Compound	System	Functional	Remark	Result
amorphous Si3N4 terminated with 4.3 F and 4.3 NH per nm²	O atom (in CO; bonded to C) of reacted CO (inserted into a surface Si-N bond), coverage = 0.86/nm2	r²SCAN on r²SCAN+rVV10 geometries	one small patch, and a learned potential made the glass; the surface is metastable, as it has a lower form; other products may be lower	atoms-in-molecules (AIM) charge on O in the ground state -1.18 e; Bader charge of O with the core hole (hole charge included) -0.68 e; extra electrons in the adsorbate's Bader volumes with the core hole relative to the ground state (overestimate of charge transfer) 0.48
short-circuited Re(0001)/Pca2_1-ZrO2(111)/Re(0001) heterostructure	t = 6 cation layers, hcp Re strained to film, monodomain, abrupt interfaces, P = 0 for cubic fluorite	PBEsol with a finer k-mesh on r²SCAN+rVV10 geometries	the same calculation in r2SCAN+rVV10 missed its lab check; includes any change in the interface's bonding	Δφ_Bn on switching P from pointing toward the electrode to pointing away from it 0.17 eV
antipolar Pbca phase of ZrO2 with Sc and Mo substituted on 6.25% and 3.12% of the cation sites, respectively	fully relaxed, single Zr29Sc2MoO64 SQS	r²SCAN	not checked against measurements	smallest of the three pseudocubic lattice parameters 5.034 Å; middle pseudocubic lattice parameter 5.090 Å; longest pseudocubic lattice constant 5.258 Å
PtSSe (S-Pt-Se from the bottom) on PtSe2 bilayer sliding from AbC AcB to AbC BaC stacking	site order bottom to top, uppercase = anion, coherently strained layers	rev-vdW-DF2	not checked against measurements; sensitive to the choice of valence shells	interlayer binding energy in AbC BaC stacking 23.05 meV/Å^2; E_b for sliding out of AbC BaC stacking 36.96 meV per unit cell; sliding energy barrier per unit area, starting from AbC BaC stacking 3.171 meV/Å^2; E_b for sliding out of AbC AcB stacking 23.52 meV per unit cell; ideal interlayer shear strength for sliding from AbC BaC stacking 714 MPa
HF-induced splitting of WO2(OH)-OWO2OH (WO3 model cluster) at its W–O bond under aqueous conditions	+2 explicit H₂O, c(etchant) = 1 mol/L, metal first coordinates the entering group, alternative to the most favorable path found	ωB97M-V/C-PCM//B3LYP-D4	this method missed its lab check; the vibrations don't confirm a saddle; the metal has fewer neighbors than in many solids, so may react far more easily than its film; the metal may hold too few waters; ωB97M-V's barriers on metals are below measured ones; forms with a further bridge, which can be much lower, were left out	Δ‡G at 25 °C (greatest increase from the reactants or any preceding local minimum) 45.0 kJ mol⁻¹
reaction CH3C(O)OOH + SiH2(NH2)(SiH3) → CH3COOH + SiH2(NH2)(OSiH3) in aqueous solution	pure water as a continuum only, non-dissociated solutes at 1 mol/L	PBE0-D3(BJ)/SMD//B3LYP-D4	checked against only a few measurements	Gibbs free energy of reaction at 25 °C -507.9 kJ mol⁻¹
Si(111), with one OH on each top Si atom	etch step (*Si)3Si(OH) + HCl(g) → (*Si)2SiCl(OH) + *SiH (HCl breaking the Si-Si back bond), 1.15 nm² cell	r²SCAN+rVV10	its k-points omit Γ, so the gap may be too wide	slab HOMO energy vs. vacuum before the reaction step -4.56 eV; E_LUMO (slab, before reaction, vs. vacuum) -3.26 eV
the reactant complex of the gas-phase oxidative addition RhH(CO)3 + PH3 → RhH2(PH2)(CO)3	singlet	PBE0-D3(BJ)//ωB97X-D3(BJ)	not checked against measurements	ΔH(298 K) relative to separated reactants -81.8 kJ mol⁻¹